Computed values

| crystal | symmetry | method | stiffness matrix element C44 [GPa] | highest phonon frequency at q = 0 for the cell used in the calculation [cm-1] | Poisson's ratio (Hill) | polycrystalline P-wave velocity [km/s] | aggregate shear-wave velocity VS [km/s] | Debye temperature (elastic) [K] |
|---|---|---|---|---|---|---|---|---|
| ordered CoSbTe₀.₂₅Se₀.₇₅ | R3, rhombohedral | PET-OMat-S (machine-learned potential) | 72.33 | 269.8 | 0.238 | 4.923 | 2.886 | 357.7 |